{"formula": "C10H16BrN2S4Sb", "sg": "P-1", "case": "121Sb Mössbauer spectrum", "xc": "r²SCAN+rVV10", "isomer shift against InSb (Sb) [mm/s]": -5.64, "quadrupole coupling (Sb) [mm/s]": 7.89, "field gradient Vzz (Sb) [×10²¹ V/m²]": -18.0, "field gradient's asymmetry (Sb)": 0.11}
{"formula": "Ag6Au5Sb", "sg": "C2/m", "case": "Mössbauer hyperfine parameters of 121Sb", "xc": "r2SCAN", "isomer shift against InSb (Sb) [mm/s]": -2.56, "quadrupole coupling (Sb) [mm/s]": 6.94, "field gradient Vzz (Sb) [×10²¹ V/m²]": -15.8, "field gradient's asymmetry (Sb)": 0.04}